First-principles data

Formula  Space group  System  Method  Remark  Result
1,3-dimethylimidazol-2-ylidene adsorbed on Co(0001), with a full layer of H in fcc hollows  -  coverage 1.19 × 10¹⁴ cm⁻², molecular state  r2SCAN+rVV10  not checked against measurements; at best metastable, as a reacted form is lower in r2SCAN+rVV10; a bond of the surface opens  adsorption energy (negative if bound) -0.99 eV
Au3In  Pmmn  with the a axis shorter than b  hybrid DFT (HSE06)  not checked against measurements  ballistic conductance per area (across the (001) plane) 0.729 ×10¹⁵ S/m²; ballistic conductance per area (across the (100) plane) 0.822 ×10¹⁵ S/m²; ballistic conductance per area (across the (010) plane) 0.812 ×10¹⁵ S/m²; ballistic conductance per area (across the (110) plane) 0.842 ×10¹⁵ S/m²; ballistic conductance per area (across the (101) plane) 0.805 ×10¹⁵ S/m²; ballistic conductance per area (across the (011) plane) 0.775 ×10¹⁵ S/m²
reaction SbO2F(g) → SbOF(g) + O(g)  -  -  r2SCAN-D4//ωB97X-D3(BJ)  not checked against measurements  bond dissociation energy at 0 K 2.23 eV
oxygen vacancy near the a-HfO2/a-Al2O3 interface  -  1.9 Å into the amorphous HfO2 from interface 1, total charge 0, reaction: the O vacancy + H2 → 2 H on its cations  DFT (r2SCAN)  one path at one site in one model; not checked against measurements  forward barrier 0.10 eV; reverse barrier 1.41 eV; reaction energy (final less initial state) -1.30 eV
In-Ga-O in the amorphous phase (In:Ga at. ratio 1:5)  -  O atom (bonded to 1 In and 2 Ga at 1.84 to 2.11 Å), non-defective cell, melt-quench realization 1  r2SCAN with semicore states  such values missed their lab check; a learned potential made the glass  quadrupole coupling C_Q of ¹⁷O 5.61 MHz
amorphous SiO2 with 4.1 OH per nm²  -  reaction O-H* + AlMe3 → O-AlMe2* + CH4 (AlMe3 = trimethylaluminium) at a full inhibitor layer of bis(dimethylamino)dimethylsilane (bound by SiMe2(NMe2)2 + H* → SiC4H12N* + C2H7N; 2.1 per nm²), 1.45 nm² cell, gas at 10 Pa  transition-state theory on rev-vdW-DF2//r2SCAN+rVV10  not checked against measurements; one patch of a glass that a learned potential made; the slab has a lower form; with estimated vibrations  Arrhenius activation energy of the reaction from the adsorbed state (250 °C) 1.31 eV; log10 of the rate constant of the reaction from the adsorbed state in s⁻¹ (250 °C) 0.5; log10 of the reverse rate constant in s⁻¹ (250 °C) -4.4; log10 of the reaction probability per collision (250 °C) -7.9
amorphous Al2O3 surface bearing 7.2 OH groups per nm²  -  MoCl5 adsorbed on a full inhibitor layer of acetylacetone (enol) (bound by Hacac + OH* → C5H7O2* + H2O; 3.6 per nm²), 1.11 nm² supercell  HSE06-D3(BJ)//r2SCAN+rVV10  not checked against measurements; one patch of a glass that a learned potential made; the adsorbed precursor is ionized, so this holds only at about one per cell; the slab has a lower form  molecular adsorption energy (negative if bound) -0.97 eV
second intermediate in the aqueous cleavage of the Si-O bond of Si(CH3)(OH)2-OSiH3 (a cluster model of a low-k organosilicate) by HF with H3O⁺  -  3 further explicit waters, etchant at 1 mol/L, its parts already together, associative path; at this point: adduct  B3LYP-D4/C-PCM  -  Si-O distance (bond to the leaving group) 1.954 Å; Si-F distance (new bond) 1.685 Å; angle between the new bond and the bond to the leaving group 171 degrees
gas-phase dissociation OsMe2⁻ → OsMe + CH3⁻  -  -  ωB97M-V//ωB97X-D3(BJ)  not checked against measurements  dissociation energy at 0 K 3.78 eV
Sr single atom on pristine 1H-phase MoSe2 monolayer, free-standing  -  -  r2SCAN+rVV10  not checked against measurements; assumes that the spin changes freely  barrier to pass through the sheet from where it lands 5.32 eV
amorphous Al2O3 on amorphous InGaZn4O7  -  O atom (bonded to 2 Al at 1.78 to 1.81 Å and 1 Zn at 2.20 Å; 4.1 Å from the defect's centre; 0.6 Å into the amorphous Al2O3 from the interface) at an O vacancy with 2 N in place of 2 O beside it (charge +3; spin moment 1 μB; 1.3 Å into the amorphous Al2O3 from the interface) in a stack  HSE06 ΔSCF  atoms' shifts narrowly missed their lab check; one small model of the interface; the mean of any spin-split line; includes a wider rearrangement of the stack; atoms move off their sites  core-level O 1s binding-energy shift (relative to the same atom without the defect) 1.56 eV
HF-induced Si–Si bond scission in the silicon model cluster SiH2(OH)–SiH2SiH3 in the aqueous phase  -  with 3 extra explicit water molecules and 1 M etchant, via an associative route  r2SCAN-D4/SMD//B3LYP-D4  this method missed its lab check  Gibbs energy barrier at 25 °C (largest rise from the reactants or any minimum reached first) 72.2 kJ/mol; log10 of the Eyring rate per bond in s⁻¹ (25 °C, 1 mol/L of etchant) 0.1